1. CuCoY₂O₆ (R3̄, #148): GGA-PBEsol (remark: doubtful) volume per atom 10.4 Å^3/atom
2. Lu₂Sr₃O₅Te (P4/mmm, #123): SevenNet-l3i5 (machine-learned potential) volume per atom 19.1 Å^3/atom
3. ordered HfSi₀.₅Ge₀.₅ (Fm3̄m, #225), at 12 GPa: PET-MAD-S 1.6 (machine-learned potential) volume per atom 16.3 Å^3/atom
4. In₂Cu₂Au₇ (Immm, #71), -1.5% isotropic strain within the (001) plane: PET-OMAD-S (machine-learned potential) volume per atom 17.1 Å^3/atom
5. sulfuryl chloride (Fdd2, #43): rev-vdW-DF2 volume per atom 21.0 Å^3/atom
6. Fe₆ReGe₆ (P6/mmm, #191): r2SCAN meta-GGA volume per atom 13.5 Å^3/atom
7. Ti4O5 (I4/m), +3% uniaxial strain along [001]: HSE12s volume per atom 10.0 Å^3/atom
8. AuK₂ (P6/mmm, #191): LAK volume per atom 35.0 Å^3/atom